DFT results

Crystal; Space group; Functional; Heat of formation [eV/atom]
Cs3H(SH)2; P4/mmm; r2SCAN+rVV10; -0.77